Task: estimate the PBEsol on HSE06 geometries result for zinc substituting for indium (Zn_In) in bixbyite In2O3 (charge 0, spin 1/2, on the In site with 6 O at a mean 2.19 Å, about C2 symmetry, nucleus: In with 6 O at 2.12 to 2.24 Å, 2.24 Å from the atom with the most spin, mean of 2 alike) (remark: a lower, rearranged state exists; the isotropic part lacks core polarization).
Answer: ¹¹⁵In isotropic hyperfine constant -55.1 MHz and anisotropic ¹¹⁵In hyperfine interaction constant b (A∥ = a + 2b) -0.56 MHz